At the optB88-vdW level, TiNb2Mo2Co (No. 139) (remark: doubtful: it includes the strain energy of another functional's geometry) shows an energy of mixing ΔE_mix (reference states: Ti3Mo2Co and Nb3Mo2Co, both in space group P4/mmm) of -35.87 meV per atom.